{"formula": "IrP2O5", "sg": "P1", "xc": "r2SCAN+rVV10", "average volume per atom [Å³/atom]": 12.2}
{"formula": "BiP2O6F", "sg": "P2_1/c, No. 14", "xc": "r2SCAN+rVV10", "volumetric mass density [g/cm3]": 4.72, "energy above the lowest-energy combination of other phases [meV per atom]": 95, "cohesive energy of the solid [eV/atom]": 4.94}
{"formula": "Ni4AlSi3", "sg": "P-6m2, No. 187", "xc": "r2SCAN meta-GGA", "formation enthalpy [eV/atom]": -0.47}
{"formula": "Sr2HgTl", "sg": "Fm-3m", "xc": "r2SCAN+rVV10", "shear modulus μ [GPa]": 18, "Young's modulus of elasticity [GPa]": 47}
{"formula": "TiGeMoO6", "sg": "P-42_1m, No. 113", "xc": "HSE06 hybrid DFT", "computed band gap [eV]": 0.88}
{"formula": "Nb4P3N", "sg": "Imm2, No. 44", "xc": "r2SCAN+rVV10", "formation enthalpy [eV/atom]": -1.08}
{"formula": "TiTaB2N", "sg": "P3m1, No. 156", "case": "(0001) slab", "xc": "DFT (PBEsol)", "specific surface energy [J m-2]": 3.28}
{"formula": "Ti2TaC", "sg": "Cmmm", "xc": "r2SCAN meta-GGA", "volumetric mass density [g/cm3]": 8.35, "energy above the lowest-energy combination of other phases [meV per atom]": 97, "cohesive energy of the solid [eV/atom]": 6.71, "electronic density of states at the Fermi level N(EF) [per eV per atom]": 0.74}
{"formula": "BaPdAs2", "sg": "Cmcm, No. 63", "xc": "r2SCAN meta-GGA", "average volume per atom [Å³/atom]": 23.6}
{"formula": "Sr4Fe6O12Te", "sg": "I-43m, No. 217", "xc": "r2SCAN meta-GGA", "volumetric mass density [g/cm3]": 3.68, "energy above the lowest-energy combination of other phases [meV per atom]": 30, "cohesive energy of the solid [eV/atom]": 5.22}
{"formula": "IrI2Br2", "sg": "I4_122, No. 98", "xc": "r2SCAN+rVV10", "magnetization M [Bohr magnetons per atom]": 0.00}
{"formula": "GeReSeS2", "sg": "P2_1/c, No. 14", "xc": "vdW-DF-cx", "formation enthalpy [eV/atom]": -0.39}
{"formula": "Ir2Si3", "sg": "P-3m1, No. 164", "xc": "r2SCAN meta-GGA", "computed band gap [eV]": 0.00}
{"formula": "MnPdGe", "sg": "Pnma, No. 62", "xc": "r2SCAN meta-GGA", "volumetric mass density [g/cm3]": 8.38, "energy above the lowest-energy combination of other phases [meV per atom]": 21, "cohesive energy of the solid [eV/atom]": 4.12, "electronic density of states at the Fermi level N(EF) [per eV per atom]": 0.46}
{"formula": "Sc3BSe6", "sg": "P63/m", "xc": "r2SCAN+rVV10", "formation enthalpy [eV/atom]": -1.39}
{"formula": "Co2HfSnO6", "sg": "Pba2, No. 32", "xc": "r2SCAN+U+rVV10", "computed band gap [eV]": 2.53}
{"formula": "Mg2NiP2", "sg": "P2_1/m, No. 11", "xc": "r2SCAN+rVV10", "magnetization M [Bohr magnetons per atom]": 0.00}
{"formula": "CeOsIr", "sg": "Imma", "xc": "r2SCAN meta-GGA", "shear modulus μ [GPa]": 64, "Young's modulus of elasticity [GPa]": 173}
{"formula": "BaSrLaSc2AlO8", "sg": "Pc, No. 7", "case": "temperature: 300", "xc": "Boltzmann equation in PET-MAD, on a structure that the potential relaxed and DFT didn't", "relative coherence contribution to the lattice thermal conductivity at room temperature (BTE, machine-learned potential) [%]": 31.00, "MLIP-BTE ratio of four-phonon to total scattering for heat-conducting modes at room temperature [%]": 9.0, "phonon mean-free-path at a normalised accumulated thermal conductivity of 0.5 at room temperature (Peierls–Boltzmann equation, ML interatomic potential) [nm]": 14.1, "aa component of the lattice thermal conductivity tensor at room temperature (phonon Boltzmann equation, ML interatomic potential) [W m-1 K-1]": 1.81, "κ_lat along the b axis at room temperature from the phonon Boltzmann equation with a machine-learned potential [W m-1 K-1]": 1.95, "κL along c at room temperature (MLIP-BTE) [W m-1 K-1]": 2.66}
{"formula": "WO3", "sg": "P6_3cm, No. 185", "xc": "HSEsol", "magnetization M [Bohr magnetons per atom]": 0.00}
{"formula": "Y2SiI2", "sg": "P-3m1, No. 164", "case": "(0001) slab", "xc": "r2SCAN meta-GGA", "VBM depth below vacuum [eV]": 4.78}
{"formula": "BaIr(PO4)2", "sg": "C2/m", "xc": "HSE06 hybrid DFT", "computed minimum direct band gap [eV]": 1.63}
{"formula": "SrSiH6", "sg": "C2/c, No. 15", "xc": "r2SCAN meta-GGA", "H2 release energy [eV per molecule]": 0.13, "mass of H2 liberated in step 1 per unit mass of starting material [%]": 3.31}
{"formula": "Mn2TaO6", "sg": "P42nm", "xc": "a test of r2SCAN's magnetic order (no splitting calculated)", "HSE06-calculated average altermagnetic (AM) splitting of opposite-spin bands [eV]": 0.000}
{"formula": "LaCu3Sb2", "sg": "P2_1/m, No. 11", "xc": "r2SCAN+rVV10", "formation enthalpy [eV/atom]": -0.50}
{"formula": "HfFe", "sg": "Pm-3m, No. 221", "xc": "r2SCAN meta-GGA", "maximum atomic magnetic moment μ_max [Bohr magnetons]": 0.92, "magnetisation μ0M [T]": 0.00, "Fermi-level spin polarization magnitude [%]": 0.00, "energy by which FM order is favored over the best competing order [meV per magnetic atom]": -14}
{"formula": "Cs2BiH", "sg": "I4mm, No. 107", "xc": "r2SCAN meta-GGA", "shear modulus μ [GPa]": 3, "Young's modulus of elasticity [GPa]": 8}
{"formula": "Cr5Si3", "sg": "P63/mcm", "xc": "DFT (PBEsol)", "maximum atomic magnetic moment μ_max [Bohr magnetons]": 0.85, "magnetisation μ0M [T]": 0.00, "Fermi-level spin polarization magnitude [%]": 0.00, "energy by which FM order is favored over the best competing order [meV per magnetic atom]": -7}
{"formula": "LaBi2ScO6", "sg": "I4mm", "xc": "r2SCAN+rVV10", "magnetization M [Bohr magnetons per atom]": 0.00}
{"formula": "Sc2S3", "sg": "R-3m", "case": "no spin", "xc": "r2SCAN+rVV10", "average volume per atom [Å³/atom]": 21.3}
{"formula": "Mn3(P2S6)S", "sg": "P3m1, No. 156", "xc": "r2SCAN+rVV10", "maximum atomic magnetic moment μ_max [Bohr magnetons]": 4.06, "magnetisation μ0M [T]": 0.00, "energy by which FM order is favored over the best competing order [meV per magnetic atom]": -178}
{"formula": "Cu6B12O25", "sg": "P1, No. 1", "xc": "r2SCAN+U", "average volume per atom [Å³/atom]": 8.7}